DFT results

We ran HSE06 hybrid DFT on NbPtAl2 (P4/mmm) (-1.5% uniaxial strain along [001]) and found that its lowest optical phonon at the zone centre (negative if imaginary) is 98.87 cm⁻¹.